Within r2SCAN, monoclinic Ba4Ir3O10 [P2_1/c] is found to have an average phonon frequency of 286 1/cm, a first-moment Debye temperature of 548 K, a maximum phonon gap of 38 1/cm, an energy of zero-point lattice vibrations of 53.2 meV per atom and a specific heat cv at 298 K of 0.272 J g⁻¹ K⁻¹.

rhombohedral AsGePZn [R3m] was studied in r2SCAN with spin–orbit coupling (remark: The undoped crystal's own electrons and holes change the coefficient by 10 μV/K or more up to 10²⁰ per cm³ at 300 K, up to 10²⁰ at 600 K and up to 10²⁰ at 900 K, and the second set's often at heavier doping and lower temperature too. Those values, of which some even have their sign reversed, hang on the overlap, and on giving electrons and holes the same relaxation time. r2SCAN can close a real gap. HSE06 gives these bands a gap of 0.04 eV), where its intrinsic carrier density at room temperature equals 2.1e+19 cm^-3, its intrinsic carrier density at 600 K equals 5.6e+19 cm^-3 and its intrinsic carrier density at 900 K equals 1e+20 cm^-3.

Within r2SCAN, hexagonal Ba2Ge5O18Si3 [P-6] is found to have a highest thickness-shear piezoelectric coupling K² of 0.1 %, a maximum e31,f of 0.08 C m⁻² and a maximum energy harvesting figure of merit of 0.09 GPa.

Within r2SCAN with spin–orbit coupling, p-type carriers in monoclinic Se5Te [C2] (remark: The undoped crystal's own electrons and holes change the coefficient by 10 μV/K or more up to 10¹⁸ per cm³ at 900 K, and the second set's often at heavier doping and lower temperature too. Those values hang on the gap, and on giving electrons and holes the same relaxation time. r2SCAN usually makes a gap too narrow. HSE06 gives these bands a gap of 1.28 eV) is found to have a max. power factor/τ (T = 300 K) of 37 ×10¹⁰ W/(m K² s), a max. power factor/τ (T = 600 K) of 73 ×10¹⁰ W/(m K² s) and a max. power factor/τ (T = 900 K) of 98 ×10¹⁰ W/(m K² s).